Calculated properties

Formula  Symmetry  Theory  Result
orthorhombic Ti3MoZn  Cmcm, No. 63  r²SCAN  Ti 3d partial density of states at the Fermi level per eV per Ti atom 0.78; Mo 4d partial density of states at the Fermi level per eV per Mo atom 0.51; Zn 3d partial density of states at the Fermi level per eV per Zn atom 0.018
monoclinic Li4Ba3Sn8  C2/m, No. 12  r²SCAN  modulus of rigidity 22.3 GPa; modulus of elasticity in tension 54.7 GPa; Poisson coefficient 0.22; ρ 5.39 g/cm³; bulk modulus under hydrostatic loading 32.9 GPa; universal anisotropic index 0.37
tetragonal BaBi2Al4O12  I4/m, No. 87  r2SCAN+SOC  r2SCAN band gap with spin-orbit coupling 2.34 eV
tetragonal NdCuSb2  P4/nmm, No. 129  r²SCAN  stiffness matrix element C11 130 GPa; stiffness matrix element C12 49.6 GPa; stiffness matrix element C13 57.6 GPa; stiffness matrix element C33 85.5 GPa; stiffness matrix element C44 28.3 GPa; stiffness matrix element C66 51.9 GPa
CoV3O8  Iba2  r2SCAN+U  mean Co Bader volume 9.1 Å3; mean V Bader volume 7.3 Å3; mean O Bader volume 14.4 Å3
orthorhombic Rb2Te3  Immm, No. 71  r2SCAN+rVV10  rubidium electric field gradient (Vzz) 1.14 ×10²¹ V/m²; Rb-site field-gradient asymmetry parameter 0.82; magnitude of e²qQ/h at the Rb site 3.70 MHz; max. NQR freq. (Rb) 2.04 MHz
tetragonal Er5Au2Bi  I4/mcm, No. 140  r²SCAN  electron population outside the atomic regions per formula unit 0.12
tetragonal Y5PdTe4  I4/m, No. 87  r2SCAN+rVV10  Y 4d partial density of states at the Fermi level per eV per Y atom 0.92; Pd 4d partial density of states at the Fermi level per eV per Pd atom 0.11; Te 5s partial density of states at the Fermi level per eV per Te atom 0.007; Te 5p partial density of states at the Fermi level per eV per Te atom 0.087
Cr3N2  I4/mmm  r²SCAN  d ln M/d ln V 1.00; bulk modulus under hydrostatic loading 186 GPa
rhombohedral PaOSI  R3m, No. 160  r2SCAN shifted to the HSE06 gap+SOC  refractive index n (λ → ∞) 2.84; optical dielectric constant 8.09; n at 589 nm 3.23; zero-frequency electronic birefringence Δn(0) 0.232; birefringence Δn at 589 nm 0.204; photon energy hν at the 1 per micron onset of direct absorption 1.30 eV
rhombohedral SrCrSn(PO4)3  R-3, No. 148  r2SCAN+U shifted to the HSE06 gap  refractive index n (λ → ∞) 1.67; optical dielectric constant 2.79; n at 589 nm 1.69; zero-frequency electronic birefringence Δn(0) 0.023; birefringence Δn at 589 nm 0.023; Abbe's number 59
La7Co2Ga2  Cmmm  r²SCAN  distance between nearest gallium atoms 2.47 Å; minimum lanthanum–cobalt bond distance d_min 2.70 Å